Crystal, Space group, Case, Method, Workfunction [eV], experimental value
La₄SnBi₂, I4̄2d, "(0 0 1) surface plane, terminated by 2 Bi, with 2 La beneath", r2SCAN+rVV10, 3.60, -
VMo₂S₄, C2/m, "(0 0 1) surface plane, terminated by a half layer of S, with V beneath", r2SCAN, 4.57, -
La₅V₃O₇S₆, Pmmn, "(0 1 1) surface plane, S-terminated, with O (out of OS), V (out of VO), a half layer of La, O (out of VO), LaOS, S (out of OS) and O beneath", r2SCAN, 4.83, -
HfTi₂Ni₄Sb₄, I4̄2m, "(1 1 0) surface plane, Ni-terminated, with Ti₂Sb₂ beneath", r2SCAN, 4.27, -
Dy₂CoGa₈, P4/mmm, "(1 0 0) surface plane, terminated by 5 Ga, with Dy₂CoGa₃ beneath", r2SCAN, 4.55, -
Ta14AuS2, R-3, "(10-11) surface, ending in Ta over Au", r2SCAN, 4.09, -
NdRh2Ge2, I4/mmm, "(101) surface, ending in Rh over Ge", r2SCAN, 4.80, -
Sc₂TiRh₅B₂, P4/mbm, "(1 1 0) surface plane, terminated by a half layer of Ti, with ScRh₂ beneath", r2SCAN, 3.79, -
Ni₄GeSi₃, Pm, "(1 0 1̄) surface plane, Ge-terminated, with Si beneath", r2SCAN, 4.98, -
Ta₃SiC₂, P6₃/mmc, "(0001) surface plane, Si-terminated, with Ta beneath", r2SCAN, 5.83, -
CaPt3Ga2, P6/mmm, "(20-21) surface, ending in Ga over 3 Pt", r2SCAN, 4.68, -
theta-TaN, P-6m2, "(10-11) surface, ending in Ta over N", r2SCAN, 4.11, "TaN (phase not stated): work function 4.3 eV (film, approximate, gate metal)"
LaPtAl, Pnma, "(0 0 1) surface plane, Al-terminated, with Pt beneath", r2SCAN, 3.77, -
Ca₂AuN, Cmcm, "(0 2 1) surface plane, CaAu-terminated, with N beneath", r2SCAN, 2.86, -
BaPtSn3, I4mm, "(101) surface, ending in half a plane of Ba over Sn and Pt", r2SCAN, 2.83, -
Ta₃Mo₅, Immm, "(0 0 1) surface plane, TaMo-terminated, with TaMo and TaMo beneath", r2SCAN, 4.66, -